Computed values

- SrCrHO2 (Ama2): r²SCAN net magnetization 0.0 Bohr magnetons per atom
- SrSn2Sb2 (R-3m), temperature: 300: scattering in proportion to the density of states in r2SCAN with spin-orbit coupling undoped Seebeck coefficient at 300 K (scattering rate proportional to the DOS) 49 μV K⁻¹
- MgIr (Pm-3m): r²SCAN net magnetization 0.0 Bohr magnetons per atom
- As4OS5 (Cm, no. 8): r2SCAN+D4 crystallographic density D_x 3.12 g cm⁻³, energy relative to competing phases 137 meV per atom
- EuNi4Cu (Cmmm, no. 65): r²SCAN largest site-resolved magnetic moment 6.60 μ_B, magnetization 0.73 T, magnitude of the spin polarisation of the Fermi-level density of states 80 %
- GaSi3P (Cc): HSE calculated band gap E_g 1.2 eV
- Na2SiN2 (Ibam): HSE net magnetization 0.0 Bohr magnetons per atom
- Ti2OTe2 (I4/mmm, no. 139): r²SCAN ΔH_f -1.7 eV per atom